Compound, Method, Remark, Energy barrier for migration along [001] of the pair formed by S on an Ag site and an Ag vacancy [eV], Energy barrier for migration along [1-30] of the pair formed by S on an Ag site and an Ag vacancy [eV], E_m^[001] (S interstitial/interstitialcy) [eV]
grain boundary diffusion of S along the Σ5 (310)[001] symmetric tilt grain boundary in fcc Ag, DFT (r2SCAN), this method missed its lab check, 0.39, 0.50, 0.26